Calculated properties

According to r2SCAN+U, FeCmO3 (Pnma) has a formation energy of -2.72 eV atom⁻¹. According to DFT-r2SCAN, Ru6CuP4 (P-6m2) has a formation energy of -0.43 eV atom⁻¹.